{"compound": "CdBe4Te5", "space_group": "P-4m2, No. 115", "system": "temperature: 300", "method": "r2SCAN+rVV10", "lattice contribution to the thermal conductivity at 300 K, maximized over direction (Boltzmann equation, r2SCAN functional) [W/m·K]": 14.14, "average lattice thermal conductivity κ_L at 300 K without isotope scattering (Boltzmann transport equation, r2SCAN) [W/m·K]": 12.20, "four-phonon scattering rate of heat-carrying phonons normalized to their total rate at 300 K (Boltzmann equation, r2SCAN functional) [%]": 10.1, "phonon mean free path at 50% cumulative lattice thermal conductivity at 300 K (BTE, r2SCAN) [nm]": 55.3, "κ_ph,a (300 K, r2SCAN BTE) [W/m·K]": 14.14, "r2SCAN lattice thermal conductivity κ_L in the b direction at 300 K from the phonon Boltzmann equation [W/m·K]": 14.14}
{"compound": "Rb2HgGe", "space_group": "Cmcm, No. 63", "method": "DFT-r2SCAN", "shear modulus G [GPa]": 7, "Young's modulus E [GPa]": 18}
{"compound": "MnNiAl2", "space_group": "P4/mmm", "method": "PBEsol, Reuss's bound at 300 K", "bulk modulus in the Reuss approximation at 300 K calculated with the PBEsol functional [GPa]": 147.6}
{"compound": "Sr4Sn3O10", "space_group": "I4/mmm, No. 139", "method": "DFT-HSE06", "theoretical smallest direct band-gap energy E_g,dir [eV]": 4.10}
{"compound": "K8SnBi4", "space_group": "Fd-3m, No. 227", "method": "DFT-HSE06", "remark": "without spin-orbit coupling", "theoretical VBM–CBM gap [eV]": 0.43}
{"compound": "CuZn2GaSe4", "space_group": "I-4, No. 82", "method": "DD-r2SCANH with spin-orbit coupling", "theoretical VBM–CBM gap [eV]": 1.71}
{"compound": "kyanite (Al2SiO5)", "measured": "band gap 9.4 eV (kyanite, 300 K, normal-incidence specular reflectance)", "method": "DFT-r2SCAN", "theoretical VBM–CBM gap [eV]": 6.63}
{"compound": "YBeAl", "space_group": "P-6m2, No. 187", "system": "(10-11) slab", "method": "DFT-PBEsol", "surface energy [J/m2]": 1.26}
{"compound": "BeB2O4", "space_group": "Cc, No. 9", "method": "DFT-r2SCAN", "compression modulus [GPa]": 250}
{"compound": "SrBi2O6", "space_group": "P-31m", "method": "DFT-r2SCAN", "shear modulus G [GPa]": 38, "Young's modulus E [GPa]": 98}
{"compound": "elemental silicon", "space_group": "Imma, No. 74", "measured": "Si (phase not stated): hole mass 0.16 m_e (smallest effective mass)", "method": "r2SCAN, without spin-orbit coupling, averaged at 300 K, over all directions", "direction-averaged hole mass [m₀]": 0.38}
{"compound": "La2TiNbO3N3", "space_group": "Pm, No. 6", "system": "(10-1) slab", "method": "DFT-r2SCAN", "surface energy [J/m2]": 1.36}
{"compound": "Sc2MgAl5", "space_group": "P4/mmm, No. 123", "method": "r2SCAN+rVV10", "E_form [eV per atom]": -0.42}
{"compound": "ordered Mg0.2Zn0.8S", "space_group": "I-4, No. 82", "system": "(130) slab", "method": "DFT-r2SCAN", "surface energy [J/m2]": 0.69}
{"compound": "ordered Cd0.25Zn0.75S", "space_group": "P-43m, No. 215", "method": "DFT-r2SCAN", "largest squared coupling factor of the longitudinal thickness mode [%]": 0.5, "largest d_33 over all crystal orientations [pC/N]": 2.6, "maximum longitudinal piezoelectric constant e_33 [C m⁻²]": 0.21, "largest thin-film transverse piezoelectric coefficient e31,f [C m⁻²]": 0.18, "piezoelectric voltage coefficient g_33 along the direction of its maximum [mV m/N]": 33.4, "(e31,f²/ε)_max [GPa]": 0.4}
{"compound": "Be2B2O5", "space_group": "P21, No. 4", "method": "r2SCANh", "mean atomic volume [Å^3/atom]": 7.0}